First-principles data

SG4 gives CuAgB2S2Se2 [#5] (remark: doubtful) a m_e* of 0.54 m₀.